Simulation summary

1. Bi(SO4)F (Pnma): r²SCAN ΔE_hull 4 meV atom⁻¹, cohesion energy 4.18 eV atom⁻¹, density 5.34 g/cc, DFT+SOC formation energy -1.596 eV atom⁻¹